{"compound": "VCu2Zn", "space_group": "P4/mmm", "method": "DFT (r2SCAN)", "maximum atomic magnetic moment μ_max [Bohr magnetons]": 0.94, "volume magnetization μ0M [T]": 0.00, "absolute spin polarisation at the Fermi level [%]": 0.00, "energy of the lowest non-ferromagnetic order relative to the ferromagnetic state [meV per magnetic atom]": -13}
{"compound": "La3ScGe3", "space_group": "Cc", "method": "DFT (r2SCAN)", "remark": "the magnetic order is undecided", "maximum atomic magnetic moment μ_max [Bohr magnetons]": 0.17, "volume magnetization μ0M [T]": 0.04, "absolute spin polarisation at the Fermi level [%]": 10}
{"compound": "Mn2FeGa7N10", "space_group": "P-4m2", "method": "DFT (r2SCAN)", "remark": "the magnetic order is undecided", "maximum atomic magnetic moment μ_max [Bohr magnetons]": 3.19, "volume magnetization μ0M [T]": 0.16, "absolute spin polarisation at the Fermi level [%]": 100}
{"compound": "lithium ozonide", "space_group": "Imm2", "method": "r²SCAN+rVV10", "maximum atomic magnetic moment μ_max [Bohr magnetons]": 0.27, "volume magnetization μ0M [T]": 0.00}